Simulation summary

| Crystal | Symmetry | System | Method | Remark | Substitution energy [eV] |
|---|---|---|---|---|---|
| Ag4TeO4S | P213 | Cu_Ag (3-fold site), site fraction 1/16 | GGA-PBEsol | - | 0.26 |
| MgCd3Hg2S6 | Cm | Au_Hg (site 1 of 2), site fraction 1/6 | r2SCAN+rVV10 | doubtful: it includes the strain energy of another functional's geometry | 1.51 |